## WC (P6̄m2), cleavage on the (0001) plane, WC-type structure, with a stepped cut in a cell of 5.82 × 5.82 Å at 60°
r2SCAN+rVV10 on r2SCAN geometries results
remark: not checked against measurements
relaxed work of separation W_sep for the lowest-energy structure found with r2SCAN (both surfaces combined): 8.45 J/m^2

## Rh_5 on O-terminated TiN(111), O filling every site of the next N layer
r2SCAN+rVV10 results
remark: an idealized termination; this method missed its lab check; reactions weren't searched for, so a lower one may exist
energy of the configuration with broken surface bonds relative to the lowest-energy intact one: -0.45 eV

## O vacancy near the interface of a HfO₂ and SiO₂ bilayer on Si(001), HfO₂ outermost, 0.3 Å into the Si from interface 1, the upper (001) face of Si against SiO2, total charge 0, reaction: Si-Si + H2 → Si-H + H-Si
HSE06 + transition-state theory with a kT/h prefactor results
remark: one path at one site in one model; not checked against measurements
order of magnitude, log10(k/s⁻¹), of the forward rate with zero-point vibrational energy correction at 125 °C: -16.8
order of magnitude, log10(k/s⁻¹), of the forward rate with zero-point vibrational energy correction at 400 °C: -4.4
log10 k_−1 (k_−1 in s⁻¹, reverse step, ZPE-corrected) at 125 °C: -5.7
log10 k_−1 (k_−1 in s⁻¹, reverse step, ZPE-corrected) at 400 °C: 2.2

## gas-phase electron-impact dissociative ionization SiH₂(OH)₂ + e⁻ → H⁺ + SiH(OH)₂ + 2e⁻
B2GP-PLYP-D3(BJ)//ωB97X-D3(BJ) results
remark: not checked against measurements
Eth (thermochemical, 0 K): 17.52 eV

## β-Si₃N₄, vacancy on Si's site, defect charge -4, conc. 1E20 cm-3, temp. 300 K, relaxation-time approx., w/o free-carrier scattering
PBEsol (partly with r2SCAN force constants) + T-matrix and Boltzmann transport results
remark: the same calculation in r2SCAN missed its lab check on dopants that give free carriers; the defect's scattering is probably a little low; this method makes the pure crystal's conductivity far too high; a lower structure may have been missed; this charge state may not be the stable one
frequency below which phonons contribute 50% of κL: 2.7 THz
MFP below which phonons contribute 50% of the lattice thermal conductivity: 320 nm

## the reaction (Cp)* → cyclo[CCHCHCHCH]* + H* on Al/Co-terminated CoAl(110)
optB88-vdW//rev-vdW-DF2 results
remark: the same calculation in rev-vdW-DF2 missed its lab check
Ea from the adsorbed reactant: 0.74 eV

## a-SiO₂ with a surface OH coverage of 4.1 per nm², reaction O-H* + AsH3 → O-AsH2* + H2, A = 1.45 nm² per cell
optB88-vdW//r2SCAN+rVV10 results
remark: not checked against measurements; one patch of a glass that a learned potential made; the slab has a lower form
ΔEr for forming the adsorbed products from the non-interacting reactants: 0.01 eV
overall reaction energy, separated reactants to separated products: 0.11 eV
E_des of the gaseous product: 0.10 eV

## CH₂CNH adsorbate on Cu(111)
rev-vdW-DF2 results
remark: this method missed its lab check on binding energies
harmonic free energy of adsorption at 10 Pa and 200 °C: 0.58 eV
harmonic free energy of adsorption at 10 Pa and 300 °C: 0.85 eV
harmonic free energy of adsorption at 10 Pa and 400 °C: 1.13 eV

## interstitial O in amorphous In-Ga-Zn oxide (In:Ga:Zn = 2:1:2), at a site where it rests at charge 0 as a peroxide ion, with O bonded to Ga at 2.05 Å, In at 2.24 Å, and O bonded to Ga at 1.91 Å, In at 2.21 Å, Fermi level at the conduction band minimum, against ½O2
DD-PBE0 results
remark: a learned potential made the glass; not checked against measurements, and a related check on crystals missed; one site in one model
formation energy in charge state 0: 1.05 eV
formation energy in charge state -2: -1.09 eV

## gas-phase dissociation C6F14 → n-C3F7 + n-C3F7, parent molecule: perfluorohexane
r2SCAN-D4//ωB97X-D3(BJ) results
remark: not checked against measurements
energy required to break the bond at T = 0 K: 3.25 eV

## gas-phase reaction RhCp(CO)2 → Rh(CO)2 + Cp
ωB97M(2)//PBE0-D3(BJ) results
remark: not checked against measurements; far from the other functionals
BDE_298: 412.7 kJ mol⁻¹

## gaseous Sn(SiH3)3, name: tris(silyl)tin
B2GP-PLYP-D3(BJ)//ωB97X-D3(BJ) results
remark: not checked against measurements
VIE: 7.40 eV
adiabatic ionization energy: 6.73 eV
vertical electron affinity EA_v: 1.71 eV
adiabatic electron affinity (AEA): 2.54 eV
vertical detachment energy of the anion: 3.32 eV

## [Ni(SO₃)(H₂O)₅] species in an aqueous medium, octahedral, triplet, ligand bound by 1 O; ligand, in any protonation state: sulfite
ωB97M-V/SMD//B3LYP-D4 with no outer waters results
Ni–O(ligand) WBI: 0.23
smallest WBI between Ni and a coordinated water molecule: 0.14
largest Ni–water Wiberg bond order: 0.17

## Al(N(CH₃)₂)I2* → Al(N(CH₃)₂)I* + I* on the Al-terminated γ-TiAl(110) surface
harmonic transition-state theory on RPBE//rev-vdW-DF2 results
log10 of the rate constant of the forward reaction in s⁻¹ at 200 °C: 12.2
log10 of the rate constant of the forward reaction in s⁻¹ at 300 °C: 12.2
log10 of the rate constant of the forward reaction in s⁻¹ at 400 °C: 12.2
log10 of the reverse rate constant in s⁻¹ at 300 °C, per site at unit coverages: 10.4
log10 of the reactive sticking probability at 300 °C: 0.0

## Ge (Fd3̄m), B on Ge's site at the 90° Shockley partial, Burgers vector 1/6⟨112⟩, line along ⟨110⟩, glide plane (111), core structure: glide set, with the double-period reconstruction, one defect per 16.1 Å of line
r2SCAN meta-GGA results
remark: this method missed its lab check in Si
defect–dislocation binding energy at EF = EV + 0.02 eV, positive for attraction: 0.36 eV
defect–dislocation binding energy at EF = EV + 0.24 eV, positive for attraction: 0.36 eV

## reactant complex of the gas-phase reaction Si(CH3)3(N(CH3)2) + Si(OH)(NH2)3 → Si(CH3)3(OSi(NH2)3) + HN(CH3)2, singlet; second reactant: a molecular model of a silanol on nitride; surface modeled: silicon nitride
PW6B95-D3(BJ)//ωB97X-D3(BJ) results
remark: not checked against measurements
ΔH(298 K) relative to separated reactants: -34.1 kJ mol⁻¹

## 4H-SiC, Mgᵢ center, 4H polytype, +2 charge state, defect concentration 1×10²⁰ cm⁻³, free-carrier scattering neglected
PBEsol (partly with r2SCAN force constants) + T-matrix and Boltzmann transport results
remark: the same calculation in r2SCAN missed its lab check on dopants that give free carriers; the defect's scattering is probably a little low; from a small supercell, whose images affect the defect strongly
defect contribution to the mean phonon scattering rate at 2 THz: 0.13 ns⁻¹
defect contribution to the mean phonon scattering rate at 3 THz: 0.70 ns⁻¹
defect contribution to the mean phonon scattering rate at 4 THz: 2.4 ns⁻¹
defect contribution to the mean phonon scattering rate at 6 THz: 17 ns⁻¹
defect contribution to the mean phonon scattering rate at 8 THz: 120 ns⁻¹
defect contribution to the mean phonon scattering rate at 12 THz: 160 ns⁻¹

## amorphous InGaZnO_x (In/Ga/Zn molar ratio 1/3/2), Zn atom (bonded to 4 O; 3.38 Å from the defect) at interstitial H (charge +1; as a hydroxyl; nearest metals Ga at 2.3 Å, Zn at 2.4 Å, Ga at 3.3 Å, Zn at 3.3 Å and Zn at 3.4 Å)
r2SCAN meta-GGA results
remark: not checked against measurements; a learned potential made the glass; without the cell's charged background, about 0.2 eV higher per unit of positive charge; with the core hole its sign may differ
initial-state Zn 1s core-level shift (CLS) from the mean Zn binding energy in the defect-free film: 0.01 eV
initial-state zinc 1s core-electron binding energy minus that of the same atom without the defect: -0.04 eV

## fluorinated monoclinic HfO₂(1̄11) surface with 18.3 F atoms per nm², one impact of a neutral 25 eV Ar atom, incident along the normal, aimed at a point 0.1 Å from the highest atom, which is F, on a line that passes 0.08 Å from F 1.8 Å above the top and 0.69 Å from Hf at the top, slab at 0 K, depths below the host's highest atom, negative above it
r2SCAN molecular dynamics results
remark: the total energy wasn't well conserved; one trajectory, not a mean
potential energy change ΔV at 1.2 fs along the trajectory: 0.00 eV
potential energy change ΔV at 7.1 fs along the trajectory: 0.15 eV
potential energy change ΔV at 13.1 fs along the trajectory: 2.06 eV
potential energy change ΔV at 19.9 fs along the trajectory: 10.42 eV
potential energy change ΔV at 21.6 fs along the trajectory: 12.07 eV
potential energy change ΔV at 55.3 fs along the trajectory: 8.26 eV

## Mg-doped orthorhombic Pbcn HfO₂ with 3.12% of cation sites doped and charge-compensating O vacancies on 1.56% of O sites, in-plane lattice fixed to the polar phase's (001) plane at -3% biaxial strain, most stable orientation of this phase, one Hf₃₁MgO₆₃ special quasirandom structure
r2SCAN meta-GGA results
remark: not checked against measurements
relative energy (polar Pca2_1 film = 0): -28.6 meV per formula unit

## gas-phase reaction AsBr₂⁻ → AsBr⁻ + Br
ωB97M-V//ωB97X-D3(BJ) results
remark: not checked against measurements; a ground state's spin is unsure
dissociation energy at 0 K: 3.02 eV

## amorphous InGaZnO_x (In/Ga/Zn molar ratio 1/1/4), In atom (bonded to 5 O at 2.12 to 2.20 Å), defect-free quenched configuration #1
HSE06 on r2SCAN geometries results
remark: such values missed their lab check, which had only other elements; a learned potential made the glass
quadrupole coupling constant C_Q of ¹¹⁵In: 222 MHz

## gas-phase reaction GeCpCl3 → GeCl3 + Cp
ωB97M(2)//PBE0-D3(BJ) results
remark: not checked against measurements
BDE_298: 266.5 kJ mol⁻¹

## Al4Ca (I4/mmm), randomly placed Ca atoms on Al sites, 6.0 per 100 lattice sites, or 8% of the Al sites
DFT (PBEsol) results
remark: the lattice partly rebuilt itself on relaxing
density: 2.31 g/cm^3
volume change relative to the perfect crystal with the same number of lattice sites (uncertainty at least 0.5 percentage points): 5.4 %